DFT results

| crystal | space group | case | functional | remark | result |
|---|---|---|---|---|---|
| NiPtPdTe6 | P312 | - | hybrid DFT (HSE06) | doubtful: it includes the strain energy of another functional's geometry | ΔH_mix relative to Pd2NiTe6 (P-31m) and Pt2NiTe6 (P-31m) 1.943 meV per atom |
| Sr4N2BrI | R-3m | neutral Sr vacancy (site 2 of 2), 32-atom cell | hybrid DFT (HSE06) | - | theoretical largest E_g near the Fermi energy 1.271 eV; theoretical HOMO-LUMO energy gap ΔE_HL 0.050 eV; total magnetization of the cell 2 Bohr magnetons; largest on-site spin moment 0.631 Bohr magnetons |
| TiK2RbCl6 | R-3 | - | r2SCAN+D3(BJ)-ATM | doubtful: it includes the strain energy of another functional's geometry | heat of formation -2.17 eV per atom |
| InKSe(1 1 0) slab | Cmcm | 11.8-Å-thick slab | TASK | - | electron affinity χ 3.35 eV |
| Hf5Si3 | P6_3/mcm | - | rev-vdW-DF2 | - | density of electronic states g(E) within roughly 0.4 eV on either side of the Fermi level 0.490 states/eV per atom |
| MoRu7 | P-6m2 | - | MVS | - | theoretical electronic band gap 0.00 eV |
| NbInO3 | R-3 | atomically thin sheet, 2 monolayers | GW (G0W0 from r2SCAN) | - | theoretical direct gap E_g,dir 2.975 eV |
| CuNi3(0 1 0) slab | C2/m | 3.7-Å-thick slab | PET-OMat-S (machine-learned potential) | - | γ_surf 2.27 J/m² |
| MoSmO4 | I4_1/amd | - | DFT (PBEsol) | - | mass per unit volume 5.548 g/cm³; average nearest-neighbor distance ⟨d_NN⟩ 1.893 angstrom; cell length a 7.490 angstrom; cell parameter along the c axis 6.622 angstrom; average distance between Mo and its 4 nearest neighbours 1.789 angstrom |
| V2FePt3 | Cmmm | (010) surface, 17.0 Å film | DFT (r2SCAN) | not the ground state; doubtful: the cells may be in different spin or electronic states, so their differences needn't come from the stated change | γ_surf 2.47 J/m² |
| Co4IrNb | F-43m | neutral vacancy on the Nb sublattice (V_Nb), 24-atom cell, chemical potentials of the pure elements | PET-OMat-S (machine-learned potential) | - | defect formation enthalpy ΔH_f 3.94 eV |
| Ti2AgLi3Cs4Te8 | C2 | - | DFT (r2SCAN) | - | harmonic mean of the directional hole effective masses 0.767 mₑ |
| Al2Zn2Gd | Fmmm | - | DFT (r2SCAN) | - | magnetic moment 1.43 μ_B/atom |
| copper indium sulfide(1 1 0) slab | Pnma | 9.2-Å-thick slab | PET-OMat-S (machine-learned potential) | - | γ_surf 0.25 J/m² |
| ordered Ta0.5Nb0.5W7 | Cmmm | neutral antisite Ta on the W sublattice (Ta_W) (site 2 of 6), simulation box of 32 atoms | DFT (PBEsol) | - | density of electronic states g(E) within roughly 0.4 eV on either side of the Fermi level 0.408 states/eV per atom |
| WSSe | Pmma | - | HSE12s | doubtful | conduction-band effective mass 0.46 mₑ |